formula & system & theory & remark & result \\
\hline
otherwise H-covered Si(110) & reaction SiH3CH3(g) → SiH2CH3* + H* (dissociative adsorption) at two bonded surface atoms (bare Si and bare Si), 1.25 nm² cell & transition-state theory on HSE06-D3(BJ)//r2SCAN+rVV10 & r2SCAN+rVV10 missed its lab check on barriers & log k (base 10, s⁻¹) referenced to the adsorbed state, T = 800 °C 10.5; log k (base 10, s⁻¹) referenced to the adsorbed state, T = 1000 °C 10.8 \\
alpha-cristobalite SiO$_{2}$ (101) surface, single silanol coverage 4.9 /nm² & reaction O-HfCl3* + H2O2 → O-HfCl2(OOH)* + HCl (co-reactant's ligand exchange; following O-H* + HfCl4 → O-HfCl3* + HCl; the grafted Hf is bonded to one O and one OH of the surface), 1.63 nm² supercell & transition-state theory on ωB97M-V//r2SCAN+rVV10 & r2SCAN+rVV10 missed its lab check on barriers; the products lie above the transition state & log k (base 10, s⁻¹) referenced to the adsorbed state, T = 400 °C 4.2 \\